SnGeTe2 (space group Cm), temperature: 900, bands: hse06, carriers: electrons, doping: 19 by strained cells' stresses (r2SCAN) -> P-wave modulus M as provided to AMSET 57 GPa
Tl3AlSi2Te6 (space group P-31c, No. 163), temperature: 600, bands: hse06, carriers: electrons, doping: 19 by strained cells' stresses (r2SCAN+rVV10) -> P-wave modulus M as provided to AMSET 49 GPa
Li3Zr4Ni4In3Sn (space group R3m, No. 160), temperature: 300, bands: hse06, carriers: electrons, doping: 19 by strained cells' stresses (r2SCAN) -> P-wave modulus M as provided to AMSET 216 GPa
Ge5Te3SeS (space group R3m, No. 160), temperature: 300, bands: hse06, carriers: electrons, doping: 19 by strained cells' stresses (r2SCAN+rVV10) -> P-wave modulus M as provided to AMSET 75 GPa
LiZrPtIn (space group F-43m, No. 216), temperature: 600, bands: hse06, carriers: holes, doping: 19 by strained cells' stresses (r2SCAN) -> P-wave modulus M as provided to AMSET 224 GPa
AgZnAuSiTe4 (space group I-4, No. 82), temperature: 300, bands: hse06, carriers: electrons, doping: 19 by strained cells' stresses (r2SCAN+rVV10) -> P-wave modulus M as provided to AMSET 80 GPa
hexaindium heptasulfide (space group P21/m, No. 11) by strained cells' stresses (r2SCAN) -> P-wave modulus M as provided to AMSET 74 GPa
AlGeO2N (space group Cc, No. 9), temperature: 300, bands: hse06, carriers: electrons, doping: 19 by strained cells' stresses (r2SCAN) -> P-wave modulus M as provided to AMSET 365 GPa
Te4S (space group C2) by strained cells' stresses (r2SCAN+rVV10) -> P-wave modulus M as provided to AMSET 41 GPa
CuInSiTe4 (space group I-4, No. 82), temperature: 900, bands: hse06, carriers: electrons, doping: 19 by strained cells' stresses (r2SCAN) -> P-wave modulus M as provided to AMSET 62 GPa
TaCu3Po4 (space group P-43m, No. 215), temperature: 900, bands: hse06, carriers: electrons, doping: 19 by strained cells' stresses (r2SCAN) -> P-wave modulus M as provided to AMSET 58 GPa
Au2InGaTe4 (space group I222, No. 23), temperature: 600, bands: hse06, carriers: holes, doping: 19 by strained cells' stresses (r2SCAN) -> P-wave modulus M as provided to AMSET 31 GPa
Ag2MgSiTe4 (space group I-42m, No. 121), temperature: 600, bands: hse06, carriers: holes, doping: 19 by strained cells' stresses (r2SCAN) -> P-wave modulus M as provided to AMSET 63 GPa
YPS (space group Pnma, No. 62) by strained cells' stresses (r2SCAN) -> P-wave modulus M as provided to AMSET 160 GPa
BiCd2SbI4 (space group R3m, No. 160), temperature: 600, bands: hse06, carriers: electrons, doping: 19 by strained cells' stresses (r2SCAN+rVV10) -> P-wave modulus M as provided to AMSET 32 GPa
Cd4Sb3As (space group P21), temperature: 600, bands: hse06, carriers: holes, doping: 19 by strained cells' stresses (r2SCAN+rVV10) -> P-wave modulus M as provided to AMSET 82 GPa
InS (space group Pnnm), temperature: 600, bands: hse06, carriers: holes, doping: 19 by strained cells' stresses (r2SCAN) -> P-wave modulus M as provided to AMSET 53 GPa
sulvanite-type Cu3VTe4 (space group P-43m), temperature: 300, carriers: electrons, doping: 19 by strained cells' stresses (r2SCAN+rVV10) -> P-wave modulus M as provided to AMSET 67 GPa
Ga2Te5 (space group I4/m), temperature: 600, bands: hse06, carriers: electrons, doping: 19 by strained cells' stresses (r2SCAN+rVV10) -> P-wave modulus M as provided to AMSET 52 GPa
Na2AuBi (space group Cmcm, No. 63), temperature: 600, bands: hse06, carriers: electrons, doping: 19 by strained cells' stresses (r2SCAN+rVV10) -> P-wave modulus M as provided to AMSET 47 GPa
ZnSb2 (space group P41212, No. 92), temperature: 900, bands: hse06, carriers: electrons, doping: 19 by strained cells' stresses (r2SCAN) -> P-wave modulus M as provided to AMSET 77 GPa
Cd2NiO4 (space group C2/m, No. 12), temperature: 600, bands: hse06, carriers: holes, doping: 19 by strained cells' stresses (r2SCAN+U) -> P-wave modulus M as provided to AMSET 192 GPa
Se2S (space group P21/c), temperature: 900, bands: hse06, carriers: electrons, doping: 19 by strained cells' stresses (r2SCAN) -> P-wave modulus M as provided to AMSET 20 GPa
half-Heusler yttrium platinum antimonide, temperature: 300, bands: hse06, carriers: holes, doping: 19 by strained cells' stresses (r2SCAN) -> P-wave modulus M as provided to AMSET 178 GPa
Ag3Cu8AuO6 (space group P-1, No. 2) by strained cells' stresses (r2SCAN+U) -> P-wave modulus M as provided to AMSET 100 GPa
Cu3HgZn2GaSiTe8 (space group P2, No. 3) by strained cells' stresses (r2SCAN) -> P-wave modulus M as provided to AMSET 85 GPa
Ba3CeSe7 (space group Imm2, No. 44) by strained cells' stresses (r2SCAN+rVV10) -> P-wave modulus M as provided to AMSET 69 GPa
Ge3O3N2 (space group Cmc21, No. 36), temperature: 300, bands: hse06, carriers: electrons, doping: 19 by strained cells' stresses (r2SCAN) -> P-wave modulus M as provided to AMSET 130 GPa
Lu3YC3 (space group R3c, No. 161), temperature: 600, bands: hse06, carriers: holes, doping: 19 by strained cells' stresses (r2SCAN) -> P-wave modulus M as provided to AMSET 152 GPa
LiGa6Si (space group Cmce), temperature: 900, bands: hse06, carriers: holes, doping: 19 by strained cells' stresses (r2SCAN+rVV10) -> P-wave modulus M as provided to AMSET 112 GPa
Hg4As3P5 (space group P1, No. 1) by strained cells' stresses (r2SCAN+rVV10) -> P-wave modulus M as provided to AMSET 56 GPa
ZnInGaSnO6 (space group R3, No. 146), temperature: 300, bands: hse06, carriers: electrons, doping: 19 by strained cells' stresses (r2SCAN) -> P-wave modulus M as provided to AMSET 301 GPa